Compound  Space group  Functional  Cell volume per atom [A^3/atom]
K5PtAuO2  P4/mmm  revTPSS  29.1